First-principles data

formula, space group, method, result
AlB2N2P, P3m1, DFT-r2SCAN, me* 0.40 m₀
Y2Sc2GaN5, R3m, SevenNet-l3i5 (machine-learned potential), "elastic constant C44 92.53 GPa; Poisson's ratio (Voigt–Reuss–Hill average) 0.289; speed of sound (longitudinal, polycrystalline) 7.529 km/s; speed of sound (shear waves, polycrystal) 4.101 km/s; Debye temperature from elastic constants 586.7 K"